DFT results

compound	symmetry	method	remark	result
Ta2N	P-3m1	RPBE on rescaled r2SCAN geometries	not checked against measurements	bulk ballistic G/A along [0001] (T = 300 K) 0.893 ×10¹⁵ S/m²
the gas-phase dissociative electron attachment e⁻ + Si(GeH3)(NMe2)3 → Si(NMe2)3⁻ + GeH3	-	PBE0-D3(BJ)//ωB97X-D3(BJ)	not checked against measurements	minimum energy thermochemically required for the reaction at 0 K 2.23 eV